First-principles data

At the BEEF-vdW level, Mg3HgZn4Se8 (space group P3m1) (-3% biaxial strain in the (0001) plane) shows a volume per atom of 25 Å3/atom.

According to PBEsol, HfPtNi2Al4 (space group R3m) has a mean density of states in a window of roughly ±0.2 eV centred on EF of 0.498 states/eV per atom.

At the TPSS level, CaZn (space group Cmcm, orthorhombic) shows a mean density of states in a window of roughly ±0.4 eV centred on EF of 0.766 states/eV per atom.

According to HSE06, CaCd2K2Te4 (space group C2/m, monoclinic) (keeping the K2SrCd2Te4 lattice) has a mean nearest-neighbor separation of 3.062 Å and a mean Ca-site bond distance (CN = 10) of 3.517 Å.

According to B1WC, LuNa2ScTe4 (space group P2/m, monoclinic) has a volume per atom of 29 Å3/atom.

At the LDA level, As4Ta3W (space group Cc, monoclinic) shows a mean density of states in a window of roughly ±0.4 eV centred on EF of 0.410 states/eV per atom.

According to PET-OMat-S (machine-learned potential), CoFePd4Pt10 (space group C2/m, monoclinic) (remark: without LO-TO splitting) has a maximum zone-center phonon frequency (no LO-TO splitting) of 202 cm^-1.

At the r²SCAN level, Ti6NbAl5 (space group P2/m) (at 4 GPa) shows a cell length a of 4.697 Å, a cell length b of 5.884 Å, a lattice parameter c of 6.925 Å, a theoretical density of 4.501 g cm⁻³, a mean nearest-neighbor separation of 2.750 Å and a minimum first-shell distance around Nb of 2.763 Å.

According to r²SCAN, GaN2Ni4Zn (space group P-6m2, hexagonal) has a theoretical density of 7.880 g cm⁻³, a mean nearest-neighbor separation of 2.102 Å, a cell length a of 2.797 Å, a lattice parameter c of 12.37 Å and a mean Ni-site bond distance (CN = 3) of 1.960 Å.

According to PBEsol, BaKP (space group F-43m, cubic) (-1.2% biaxial strain parallel to (110)) has a strain energy Es of 1.655 meV atom⁻¹ and a mean in-plane stress σ∥ (positive = tensile) of -0.547 GPa.

According to r²SCAN, As2MoTi (space group Pmc21, orthorhombic) (uniaxial [001] strain of -2%) has a mean density of states in a window of roughly ±0.2 eV centred on EF of 0.389 states/eV per atom, a strain energy Es of 3.926 meV atom⁻¹ and an applied uniaxial stress (σ > 0 for tension) of -3.600 GPa.

According to mTASK, AlLaOSi (space group P63mc, hexagonal) (at a pressure of 5 GPa) has a hole effective mass (harmonic mean over directions) of 0.776 m_0.

At the PBEsol level, Hf3O8Zr (space group Cc, monoclinic) shows a volume per atom of 10 Å3/atom.

According to HISS, CuIMn2O6 (space group R3, rhombohedral) has a calculated Eg of 1.3 eV.

According to PBEsol, Ir3Ge4 (space group R-3m) has a volume per atom of 17 Å3/atom.

At the r²SCAN level, SrLaCu2Sn12 (space group I4/mmm) shows a volume per atom of 28 Å3/atom.

At the r²SCAN level, AgAuGa4Pt2 (space group Pm, monoclinic) shows a mean density of states in a window of roughly ±0.2 eV centred on EF of 0.254 states/eV per atom.

At the PET-OMat-S (machine-learned potential) level, Fe2TeSeS2 (space group Pm) (at 8 GPa) shows a volume per atom of 16 Å3/atom.

According to vdW-DF-cx, CrPtAl (space group P63/mmc) (remark: not the ground state) has a mean density of states in a window of roughly ±0.2 eV centred on EF of 0.642 states/eV per atom, a spin polarisation in the vicinity of the Fermi level of 20.69 % and a largest atomic spin magnetic moment of 3.114 μ_B.

At the CAM-B3LYP level, Cl6Fr2Te (space group Fm-3m, cubic) (+1.6% biaxial strain parallel to (110)) shows a calculated Eg of 6.2 eV.

According to r²SCAN, Cl6HfTi (space group Fm-3m, cubic) has a theoretical density of 3.040 g cm⁻³, a mean nearest-neighbor separation of 2.446 Å, a cell length a of 9.863 Å and a mean Cl-site bond distance (CN = 2) of 2.466 Å.

According to PBEsol, S4SeSn8Te3 (space group C2/m, monoclinic) (ε = +2% along [001], all other strain components zero) has a strain energy Es of 2.836 meV atom⁻¹ and an applied uniaxial stress (σ > 0 for tension) of 1.713 GPa.

According to MS2, Al4Cu2Ir (space group Cmmm, orthorhombic) (remark: doubtful: it includes the strain energy of another functional's geometry) has an enthalpy of formation of -0.5 eV/atom.

At the PBEsol+D3 level, SO2 (space group Aea2) (at 0.5 GPa) shows a hole effective mass (harmonic mean over directions) of 1.536 m_0.

At the r²SCAN level, Ag2Se2SiTe2Zn (space group C2, monoclinic) (uniaxial [100] strain of +1%) (remark: doubtful) shows a hole effective mass (harmonic mean over directions) of 0.272 m_0.

At the PBEsol level, MgPbSSe (space group R3m, rhombohedral) (R3m ordering, 25% unlike pairs) shows a configurational energy (R-3m ordering taken as zero) of 1.662 meV atom⁻¹.

According to SevenNet-l3i5 (machine-learned potential), Br2OPu2S (space group P-4m2, tetragonal) has an enthalpy of formation of -1.7 eV/atom.

According to HSE06, NbAu (space group P4/mmm) has an enthalpy of formation of -0.1 eV/atom.

According to PBEsol, cubic Laves phase Co2Sc (remark: without LO-TO splitting) has a maximum zone-center phonon frequency (no LO-TO splitting) of 331 cm^-1.

According to r²SCAN+rVV10, Sc2SnGeO5 (space group P3m1) has a theoretical density of 4.978 g cm⁻³, a mean nearest-neighbor separation of 2.212 Å, a cell length a of 3.259 Å, a lattice parameter c of 13.10 Å and a mean Sn-site bond distance (CN = 6) of 2.516 Å.

According to PBEsol, CuIO6Sr (space group P-31c, trigonal) (-2% biaxial strain parallel to (0001)) has a volume per atom of 13 Å3/atom.

According to PBEsol, As7In8Sb (space group P-4m2, tetragonal) (+1.2% biaxial strain parallel to (001)) has a volume per atom of 29 Å3/atom.